At the r²SCAN ΔSCF on HSE06 geometries level, an Al atom (bonded to 1 O at 1.82 Å, 1 C at 2.04 Å and 2 Al at 2.49 to 2.52 Å; 1.2 Å from the defect's centre; 1.2 Å into the amorphous Al2O3 from the interface at the C face (000-1) of 4H-SiC) at an O vacancy (charge -2; 1.8 Å into the amorphous Al2O3 from the interface at the C face (000-1) of 4H-SiC) in a stack of Al2O3/4H-SiC(0001) interface (remark: atoms' shifts narrowly missed their lab check; one small model of the interface; the frozen core made Al's shifts 12% off in test molecules) shows a core-level Al 2p binding-energy shift (relative to the mean line inside the amorphous Al2O3 without the defect) of -4.17 eV.

At the HSE06 ΔSCF on r²SCAN geometries level, the Y–F complex (Y(Al)–F(O)) in alpha-Al2O3 (charge -1, atom: Al with 1 F at 1.72 Å and 5 O at 1.85 to 1.97 Å, 1.7 Å from the defect) (remark: such values missed their lab check, which had only other elements) shows a core-level Al 2p binding-energy shift (relative to the perfect crystal) of -0.35 eV.

At the HSE06 ΔSCF on r²SCAN geometries level, Al-site Au (Au(Al)) in wurtzite AlN (charge -2, atom: Al with 4 N at 1.81 to 1.91 Å, 3.1 Å from the defect) (remark: such values missed their lab check, which had only other elements) shows a core-level Al 2p binding-energy shift (relative to the perfect crystal) of -1.18 eV.

According to PBEsol ΔSCF on HSE06 geometries, an Al atom (bonded to 5 O at 1.78 to 1.96 Å; bonded to the added O; 1.7 Å into the amorphous Al2O3 from the interface at the Ga face (0001) of Al0.25Ga0.75N) at a Ga dangling bond (backed by three N) with added OH (charge 0; 0.3 Å into the amorphous Al2O3 from the interface at the Ga face (0001) of Al0.25Ga0.75N) in a stack of Al2O3 on Al0.25Ga0.75N(0001) (remark: atoms' shifts narrowly missed their lab check; one small model of the interface; the glass has partly ordered; the frozen core made Al's shifts 12% off in test molecules; includes this model's interface dipole) has a core-level Al 2p binding-energy shift (relative to the mean line inside the Al0.25Ga0.75N without the defect) of 1.01 eV, an initial-state part of the Al 2p shift (relative to the mean line inside the Al0.25Ga0.75N without the defect) of 0.37 eV and a final-state (screening) part of the Al 2p shift (relative to the mean line inside the Al0.25Ga0.75N without the defect) of 0.64 eV.

According to r²SCAN ΔSCF on HSE06 geometries, an Al atom (bonded to 5 O at 1.82 to 2.06 Å; 2.3 Å from the defect's centre; 5.5 Å into the amorphous Al2O3 from the other interface) at an O vacancy (charge +2; 4.2 Å into the amorphous Al2O3 from the interface) in a stack of a-Al2O3/a-In3GaZn2O8 stack (remark: atoms' shifts narrowly missed their lab check; one small model of the interface; includes a wider rearrangement of the stack; an unsure alignment; the frozen core made Al's shifts 12% off in test molecules) has a core-level Al 2p binding-energy shift (relative to the mean line inside the amorphous Al2O3 without the defect) of 0.93 eV.

According to HSE06 ΔSCF, an Al atom (bonded to 3 O at 1.79 to 1.94 Å; 1.6 Å from the defect's centre; 4.1 Å into the amorphous Al2O3 from the interface) at an O vacancy (charge 0; 3.0 Å into the amorphous Al2O3 from the interface) in a stack of a-ZrO2/a-Al2O3 stack (remark: atoms' shifts narrowly missed their lab check; one small model of the interface; the frozen core made Al's shifts 12% off in test molecules) has a core-level Al 2p binding-energy shift (relative to the same atom without the defect) of -1.17 eV.

At the r²SCAN ΔSCF level, the O–Al complex (O(C)–Al(Si)) in 4H-SiC in No. 186 (4H polytype, charge -1, on the Si site with 4 C at 1.88 to 1.89 Å and the C site with 4 Si at 1.88 to 1.90 Å, atom: Al with 1 O at 1.91 Å and 3 C at 1.97 to 2.02 Å, part of the defect) (remark: such values missed their lab check, which had only other elements) shows a core-level Al 2p binding-energy shift (relative to Al on Si's site at charge -1) of 0.72 eV, an initial-state part of the Al 2p shift (relative to Al on Si's site at charge -1) of 0.80 eV and a final-state (screening) part of the Al 2p shift (relative to Al on Si's site at charge -1) of -0.08 eV.

According to PBEsol ΔSCF on HSE06 geometries, an Al atom (bonded to 1 H at 1.68 Å and 4 O at 1.78 to 1.96 Å; bonded to the added H; 1.6 Å into the amorphous Al2O3 from the interface) at interstitial H (charge -1; 2.2 Å into the amorphous Al2O3 from the interface) in a stack of a-Al2O3/a-SiO2 stack (remark: atoms' shifts narrowly missed their lab check; one small model of the interface; includes a wider rearrangement of the stack; the frozen core made Al's shifts 12% off in test molecules) has a core-level Al 2p binding-energy shift (relative to the same atom without the defect) of -0.78 eV, an initial-state part of the Al 2p shift (relative to the same atom without the defect) of -0.54 eV and a final-state (screening) part of the Al 2p shift (relative to the same atom without the defect) of -0.24 eV.

According to r²SCAN ΔSCF, an Al atom (bonded to 5 O at 1.81 to 1.94 Å; bonded to the added O; 2.6 Å into the amorphous Al2O3 from the electrode's outer plane) at interstitial O (1.1 Å outside the electrode's outer plane) in a stack of amorphous Al2O3 layer between (110)-oriented molybdenum electrodes with an additional 6.2 oxygen atoms per square nanometre (remark: atoms' shifts narrowly missed their lab check; one small model of the interface; the stack has a lower, rebuilt form; the frozen core made Al's shifts 12% off in test molecules) has a core-level Al 2p binding-energy shift (relative to the same atom without the defect) of -0.03 eV.

According to PBEsol ΔSCF on r²SCAN geometries, an Al atom (bonded to 1 O at 1.87 Å and 7 Ti at 2.74 to 3.10 Å; 3.2 Å from the defect's centre; in the electrode's outer plane) at La on Ti's site (0.5 Å outside the electrode's outer plane) in a stack of monoclinic HfO2(001) between Ti3AlC(001) electrodes (remark: atoms' shifts narrowly missed their lab check; one small model of the interface; atoms move off their sites; the stack's own moments are left out; the frozen core made Al's shifts 12% off in test molecules) has a core-level Al 2p binding-energy shift (relative to the same atom without the defect) of -0.23 eV, an initial-state part of the Al 2p shift (relative to the same atom without the defect) of -0.20 eV and a final-state (screening) part of the Al 2p shift (relative to the same atom without the defect) of -0.03 eV.

At the r²SCAN ΔSCF on HSE06 geometries level, an Al atom (bonded to 5 O at 1.79 to 2.12 Å; bonded to the added O; 2.7 Å into the amorphous Al2O3 from the interface) at interstitial O (charge 0; 2.9 Å into the amorphous Al2O3 from the interface) in a stack of amorphous Al2O3 on amorphous InGa3Zn2O8 (remark: atoms' shifts narrowly missed their lab check; one small model of the interface; includes a wider rearrangement of the stack; the frozen core made Al's shifts 12% off in test molecules) shows a core-level Al 2p binding-energy shift (relative to the same atom without the defect) of -0.06 eV.

At the HSE06 ΔSCF on r²SCAN geometries level, the Ca–Al complex (Ca(Y)–Al(Y)) in C-type Y2O3 (charge -1, on the Y site with 6 O at 2.25 to 2.33 Å, atom: Al with 4 O at 1.85 to 1.88 Å, part of the defect) (remark: such values missed their lab check, which had only other elements) shows a core-level Al 2p binding-energy shift (relative to Al on Y's site at charge 0) of -0.40 eV.